First-principles data

- Ga3PtSr [Cmcm]: HSE06 (remark: doubtful: it includes the strain energy of another functional's geometry) formation energy -0.8 eV per atom
- Ca2Ir2GaAl [C2/c]: BLYP (remark: doubtful: it includes the strain energy of another functional's geometry) formation energy -0.8 eV per atom
- Pb2Ru [I4/mcm]: r2SCAN formation energy 0.2 eV per atom
- W3MoS4Se4 [Pm]: r2SCAN+D3(BJ) formation energy -0.8 eV per atom
- PdPtRhNb [I-4m2]: r2SCAN+SOC formation energy -0.6 eV per atom
- GaV3C [Cmcm]: r2SCAN formation energy -0.5 eV per atom
- SmB2C2 [P4/mbm]: PBEsol formation energy -0.5 eV per atom
- Ga4In4Se7Te [Pm]: r2SCAN+D3(BJ) formation energy -0.6 eV per atom